Calculated properties

When MoHf7 (space group P4/mmm, #123) is calculated with PBEsol+DMFT, the largest screened d-shell local moment in the paramagnetic phase is 0.186 Bohr magnetons, the maximum instantaneous local moment of a d shell is 1.732 Bohr magnetons and the quasiparticle mass enhancement is 1.021.
When TaNbC2 (space group P-6m2) (at 5 GPa) is calculated with PBEsol+DMFT, the largest screened d-shell local moment in the paramagnetic phase is 0.095 Bohr magnetons, the maximum instantaneous local moment of a d shell is 1.654 Bohr magnetons and the quasiparticle mass enhancement is 1.028.